Computed values

crystal; space group; theory; result
monoclinic Ti₂FrCl₇; P2₁/m; r²SCAN+U+rVV10; "mean-field ordering temperature 51 K; Weiss constant θ -40 K; spin wave (SW) bandwidth WSW 17 meV; maximum spin wave speed c_max 6.8 km/s"
triclinic V₄O₇F₅; P1; r²SCAN+U; "mean-field ordering temperature 77 K; Weiss constant θ -72 K; spin wave (SW) bandwidth WSW 41 meV; maximum spin wave speed c_max 31 km/s"
K3FeS3; P21/c; r²SCAN; "mean-field ordering temperature 662 K; Weiss constant θ -684 K; spin wave (SW) bandwidth WSW 26 meV; maximum spin wave speed c_max 15 km/s; slowest magnon speed 3.8 km/s"
monoclinic V₂BaF₈; C2/m; r²SCAN+U; "mean-field ordering temperature 44 K; Weiss constant θ -21 K; spin wave (SW) bandwidth WSW 14 meV; maximum spin wave speed c_max 5.0 km/s; slowest magnon speed 0.57 km/s"